At the vdW-DF2 level, monoclinic CoS2Cl2 (space group C2/m) shows a calculated width of the largest electronic gap close to EF of 0.483 eV and a calculated energy gap between occupied and unoccupied states of 0.483 eV.

At the HSE level, a gold atom occupying a silicon lattice site in D03 Fe3Si (sublattice concentration 1/8) (remark: doubtful: the run may have ended in a false, metastable or unconverged electronic or spin state) shows a density of states N(E) averaged over approximately EF ± 0.4 eV of 0.461 states/eV per atom, a spin polarisation in the vicinity of the Fermi level of -50.65 %, a net magnetic moment of the simulation cell (spin only) of 64.11 μ_B and a largest single-site spin moment (m_max) of 2.897 μ_B.

According to GGA-PBEsol, the monoclinic Ag2Cu7(100) surface (space group C2/m) (slab thickness = 5.2 Å) has a vacuum work function of 4.56 eV.

According to GGA-PBEsol, the tetragonal Ta3W5(110) surface (space group P4/mmm) (slab thickness = 4.5 Å) has a calculated electronic band gap of 0.00 eV.

According to r2SCAN-L, a manganese atom occupying an iron lattice site in tetragonal LaFeCN (space group P4/nmm) (sublattice concentration 1/8) (remark: doubtful: it includes the strain energy of another functional's geometry) has a substitution energy of -0.45 eV.

According to r2SCAN+SOC, the orthorhombic CsBr3(010) surface (space group Pnma) (slab thickness = 13.1 Å) has an electron affinity of 3.76 eV.

At the MACE-MPA-0 (machine-learned potential) level, LaYSc2O6 (space group Pmn21) shows a bulk modulus B of 155 GPa.

At the MACE-MPA-0+D3(BJ) (machine-learned potential) level, a neutral strontium vacancy (site 1 of 2) in tetragonal ordered Ba0.25Sr0.75S (space group P4/mmm) (vs. pure elements, 32 atoms/cell) shows a defect formation enthalpy ΔHf of 5.91 eV.